First-principles data

## InGa₅S₆ (Cm)
r²SCAN+D3(BJ) results
remark: doubtful
CBM effective mass: 0.44 m_0

## Sc₃Ga₂N₅ (C2/m), biaxial ε∥ = -1.5%, (001) plane
PBEsol results
remark: doubtful
CBM effective mass: 0.41 m_0

## InAl3N4 (Cm), on the lattice of GaAl3N4
r2SCAN results
CBM effective mass: 0.29 m_0

## Hf2SiN4 (Cc)
PBE results
CBM effective mass: 1.39 m_0

## Ga₃AlP₄ (R3m), under 3 GPa pressure
PBE results
CBM effective mass: 0.41 m_0

## YBiAlN3 (Imm2), at 4 GPa
PBEsol results
CBM effective mass: 1.48 m_0

## Sc₂Al₃B₃N₈ (Pm)
LAK results
CBM effective mass: 1.71 m_0

## RbGaO₂ (Fd3̄m), biaxial ε∥ = +2%, (001) plane
LDA results
CBM effective mass: 0.30 m_0

## Hf2Pt2S7Se (Cm)
r2SCAN results
CBM effective mass: 0.43 m_0

## Cs₂PbSnCl₆ (P4/m)
PBEsol results
CBM effective mass: 0.23 m_0

## tin selenide, nanosheet, biaxial in-plane strain ε = +2%
PBEsol results
CBM effective mass: 0.18 m_0

## GeSi₂N₄ (P2₁/m)
r2SCAN results
CBM effective mass: 0.41 m_0